DFT results

wurtzite AlN with In on 12.5% of the cation sites and La on 12.5% of the cation sites, stress-free, one quasi-random Al36In6La6N48 cell by DFT (PBEsol) (remark: the same calculation in r2SCAN+rVV10 missed its lab check) => in-plane optical dielectric constant (perpendicular to c) 5.74, ε_∞,∥ 5.92